Computed values

We ran HSE06 on CaPb2Te3 (space group #139) and found that its atomic volume is 34 Å³/atom.
We ran PET-MAD-S 1.6 (machine-learned potential) on A15 AuTa3 (space group #223) and found that its isotropic aggregate V_P is 3.785 km s⁻¹, its shear sound speed (polycrystalline) is 1.836 km s⁻¹ and its θ_D^el is 235.8 K.
We ran PBEsol on Pb2S3Sn (space group #59) (+1% (001) biaxial strain) and found that its E(ε) − E(0) is 2.309 meV/atom and its mean biaxial stress (tension positive) is 1.491 GPa.
When AuO2Sr (space group #12) (uniaxially strained by -1% along [010]) is calculated with MS-B86bl, the atomic volume is 16 Å³/atom.
We ran r2SCAN on Ba2CaO7V2 (space group #36) and found that its max. atomic spin moment m_s is 0.930 μ_B.
We ran r2SCAN on indium(II) selenide (space group #139) (-3% (110) biaxial strain) and found that its a-axis lattice constant is 4.146 angstrom, its lattice parameter c is 11.16 angstrom, its mass density is 6.715 g/cm^3, its mean nearest-neighbour (NN) spacing is 2.602 angstrom, its shortest center-to-vertex distance in the In coordination polyhedron is 2.602 angstrom and its longest In bond length in the first coordination shell is 3.007 angstrom. In the lab, unstrained InSe (phase not stated) shows a density of 5.55 g/cm³.
When PrAgAl3 (space group I4mm) is calculated with r2SCAN (remark: doubtful: the cell isn't fully relaxed), the magnetic moment per atom is 0.5 μB per atom.
We ran PBEsol on F6MgZn2 (space group #162) and found that its minimum optical phonon frequency ω_min at the Γ point (imaginary modes negative) is 79.36 cm⁻¹, its one-third of the trace of the high-frequency dielectric tensor is 2.390, its n_∞ (orientational average) is 1.546 and its signed birefringence (n_ε − n_ω) is -0.048.
When MgS3Te3Zn5 (space group #156) is calculated with PET-OMAD-S+D3(BJ) (machine-learned potential) (remark: without LO-TO splitting), the maximum zone-center phonon frequency (no LO-TO splitting) is 374 cm⁻¹.
We ran SCAN+rVV10 on Ag4Ca2Ge3Sc (space group #115) (cell parameters taken from Ca2ScPd4Ge3) and found that its DOS near E_F (about ±0.2 eV) is 0.375 states/eV per atom.
We ran r2SCAN on W3MoO12 (space group I4mm) and found that its formation enthalpy is -2.2 eV per atom.
We ran r²SCAN-L on KTlZn2As2 (space group P-3m1) (on the lattice of KTlZn2P2) and found that its effective mass of electrons is 0.34 mₑ.
We ran PBEsol+DMFT on S2Se4Sn2V (space group #12) and found that its largest long-lived d-shell local moment in the paramagnetic state is 1.291 μ_B, its instantaneous d-shell moment (maximum over sites) is 2.060 μ_B and its quasiparticle mass enhancement 1/Z is 2.165.
We ran r2SCAN on Co4FeSn (space group #12) and found that its magnetic moment per atom is 1.5 μB per atom.
When Br2C4F6Te (space group #15) is calculated with rVV10 (remark: without LO-TO splitting), the maximum zone-center phonon frequency (no LO-TO splitting) is 1701 cm⁻¹.
We ran MS-PBEl on Al2WZn (space group #119) and found that its DOS near E_F (about ±0.2 eV) is 0.128 states/eV per atom and its total energy with respect to the I4/mmm structure is 27.19 meV/atom.
When MnRu (space group #221) (cell parameters taken from MnFe) is calculated with PBEsol, the DOS near E_F (about ±0.2 eV) is 0.988 states/eV per atom, the mean carrier speed at the Fermi energy is 4.182 10⁵ m/s, the spin polarization P close to the Fermi level is 31.78 % and the max. atomic spin moment m_s is 2.391 μ_B.
When C18H16Se2 (space group #14) is calculated with r²SCAN+D3(BJ), the formation enthalpy is 0.0 eV per atom.
We ran rMS-RPBEl on Si (space group C2/m) (+1.2% biaxial strain in the (010) plane) and found that its hole effective mass m_h* harmonically averaged over directions is 0.283 mₑ. Experimentally, unstrained Si (Fd-3m) has a hole mass of 0.52 m_e (density-of-states, heavy and light bands, split-off band excluded).
When Ag4CoCu3 (space group #156) (-0.75% (10-10) biaxial strain) is calculated with r2SCAN, the atomic volume is 14 Å³/atom.
When As4Ga3In2Sb (space group #119) (uniaxially strained by +2% along [100]) is calculated with PBEsol, the calculated bandgap energy is 0.0 eV.
We ran LDA on GeNb2Si2TaTi3 (space group #38) (remark: doubtful: it includes the strain energy of another functional's geometry) and found that its formation enthalpy is -0.7 eV per atom.
When MnGeO3 (space group C2/c) (spins alternating (001) planes) is calculated with r2SCAN, the calculated minimum vertical band gap is 1.178 eV.
We ran vdW-DF-cx on Sr2RhAl (space group R3m) (remark: doubtful: it includes the strain energy of another functional's geometry) and found that its formation enthalpy is -0.4 eV per atom.
When NiAs-type PtSb is calculated with HSE06, the bulk modulus B_0 is 141 GPa.
When AlInLa2O6 (space group #148) is calculated with vdW-DF-cx, the atomic volume is 13 Å³/atom.
We ran WC on SrMgHg2In2 (space group P-3m1) and found that its DOS near E_F (about ±0.2 eV) is 0.433 states/eV per atom.
When MgS3Se2Zn4 (space group #160) is calculated with MACE-MPA-0 (machine-learned potential), the C44 is 22.41 GPa, the Hill-averaged Poisson ratio is 0.310, the isotropic aggregate V_P is 4.881 km s⁻¹, the shear sound speed (polycrystalline) is 2.560 km s⁻¹ and the θ_D^el is 303.2 K.
When AgCoLa2 (space group #166) is calculated with PET-OMat-S (machine-learned potential), the VRH shear modulus G is 14.71 GPa, the E_VRH is 39.36 GPa, the total energy with respect to the P21/m structure is 73.86 meV/atom, the Hill-averaged Poisson ratio is 0.338, the isotropic aggregate V_P is 2.991 km s⁻¹ and the shear sound speed (polycrystalline) is 1.479 km s⁻¹.
We ran EAM (force field) on Ni4Ta3 (space group #139) (+1.6% biaxial strain parallel to (110), zero out-of-plane strain) (remark: doubtful: it relaxed to a cell whose proportions differ from the given one's by over 8%) and found that its E(ε) − E(0) is 6.605 meV/atom and its mean biaxial stress (tension positive) is 4.723 GPa.
We ran PBEsol+SOC on CoCuP2Y (space group #119) and found that its DOS near E_F (about ±0.2 eV) is 0.328 states/eV per atom.
When MgPbSe2 (space group #59) (+4.5% [010]/[100] shear strain) is calculated with rev-vdW-DF2, the E(ε) − E(0) is 7.206 meV/atom and the shear stress τ is 1.767 GPa.